First-principles data

Within HSE06, polar o-ZrO2 co-doped on the cation sublattice with Ge (6.25%) and Sn (6.25%) (stress-free, one quasi-random Zr28Ge2Sn2O64 cell, single domain, axis 1 the long one and 3 along the polarization as counted from fluorite) (remark: not checked against measurements; the polar phase is strongly distorted) is found to have an elastic constant C11 of 190 GPa, an elastic constant C22 of 365 GPa, an elastic constant C33 of 357 GPa, an elastic constant C23 of 125 GPa, an elastic constant C13 of 33 GPa and an elastic constant C12 of 83 GPa.

Li-doped wurtzite ZnO with 4.17% cation substitution and compensating O vacancies on 2.08% of O sites (stress-free, one quasi-random Zn46Li2O47 cell, single domain) was studied in HSE06 (remark: not checked against measurements), where its elastic constant C11 equals 197 GPa, its elastic constant C12 equals 111 GPa, its elastic constant C13 equals 96 GPa, its elastic constant C33 equals 199 GPa and its elastic constant C44 equals 40 GPa.

Within r²SCAN, the polar orthorhombic Pca2_1 phase of HfO2 with 12.5% of its cations replaced by La plane by plane in adjacent planes normal to its a axis and 3.12% of its O sites vacant for charge compensation (stress-free, Hf28La4O62 cell, single domain, axis 1 the long one and 3 along the polarization as counted from fluorite) (remark: not checked against measurements) is found to have an elastic constant C11 of 341 GPa, an elastic constant C22 of 372 GPa, an elastic constant C33 of 370 GPa, an elastic constant C23 of 130 GPa, an elastic constant C13 of 113 GPa and an elastic constant C12 of 140 GPa.

Within r2SCAN+rVV10, polar orthorhombic (Pca21) HfO2 with Ba on 6.25% of the cation sites and compensating vacancies on 3.12% of the O sites ((111) film at +2% biaxial strain, one quasi-random Hf30Ba2O62 cell, single domain, axis 1 the long one and 3 along the polarization as counted from fluorite) (remark: not checked against measurements) is found to have an elastic constant C11 of 281 GPa, an elastic constant C22 of 344 GPa, an elastic constant C33 of 365 GPa, an elastic constant C23 of 108 GPa, an elastic constant C13 of 86 GPa and an elastic constant C12 of 99 GPa.

wurtzite ZnO with Cd on 8.33% of the cation sites ((0001) film at -1% biaxial strain, one quasi-random Zn44Cd4O48 cell, single domain) was studied in r²SCAN (remark: not checked against measurements), where its elastic constant C11 equals 202 GPa, its elastic constant C12 equals 129 GPa, its elastic constant C13 equals 116 GPa, its elastic constant C33 equals 228 GPa and its elastic constant C44 equals 33 GPa.

cation–anion codoped Pca2₁ Hf0.5Zr0.5O2 (Sc on 6.25% of cation sites, Cl on 3.12% of anion sites) (stress-free, one quasi-random Hf15Zr15Sc2O62Cl2 cell, single domain, axis 1 the long one and 3 along the polarization as counted from fluorite) was studied in r²SCAN (remark: not checked against measurements), where its elastic constant C11 equals 345 GPa, its elastic constant C22 equals 374 GPa, its elastic constant C33 equals 360 GPa, its elastic constant C23 equals 116 GPa, its elastic constant C13 equals 90 GPa and its elastic constant C12 equals 131 GPa.